DFT results

| compound | case | functional | remark | result |
|---|---|---|---|---|
| bare, unpassivated (110) InP | surface In atom (bonded to 3 P, and to N of the adsorbate; 0.4 Å below the adsorbate-free surface's top heavy atom) beside the adsorbed product of the step Ti(NMe2)4 → Ti(NMe2)3* + NMe2*, coverage 0.68 per nm² | r²SCAN ΔSCF on r²SCAN+rVV10 geometries | its lab check passed, but had no case like this; its calibration, in a metal, may not carry over; the product may have lower forms | In 3d5/2 binding energy (referenced to the vacuum level of the adsorbate-free surface, calibrated to one measured line) 449.19 eV |
| AlN(10-10), with one OH on each top Al and one H on each top N | In atom (bonded to 3 C, and to O of the surface) of intact adsorbed InMe3, coverage 1.08 per nm² | HSE06 ΔSCF on r²SCAN+rVV10 geometries | its lab check passed, but had no case like this; the surface is metastable, as it has a lower form; its calibration, in a metal, may not carry over | In 3d5/2 binding energy (referenced to the vacuum level of the adsorbate-free surface, calibrated to one measured line) 448.59 eV |
| pristine Ta(110) | In atom (in CH3In; bonded to C, and to 3 Ta of the surface) of reacted InMe3 (split into CH3In (on Ta) and 2 × CH3 (on Ta)), coverage 0.81 per nm² | r²SCAN ΔSCF on r²SCAN+rVV10 geometries | its lab check passed, but had no case like this; its calibration, in a metal, may not carry over; other products may be lower | In 3d5/2 binding energy (referenced to the Fermi level, calibrated to one measured line) 443.69 eV |